ScRbO$_{2}$ (R$\bar{3}$m, #166) | hybrid DFT (HSE06) | computed electronic band gap: 4.9 eV
TiSn$_{3}$S$_{6}$Se$_{2}$ (R$\bar{3}$m, #166) | SCAN | computed electronic band gap: 0.5 eV
Ca2NBr (R-3m) | DFT (PBEsol) | computed direct band gap: 2.314 eV
hexagonal Ga2S3 (P61), +1% biaxial strain in the (0001) plane | GW (G0W0@PBEsol) | computed electronic band gap: 3.0 eV [measured: unstrained Ga2S3 (Cc): band gap = 3.2 eV]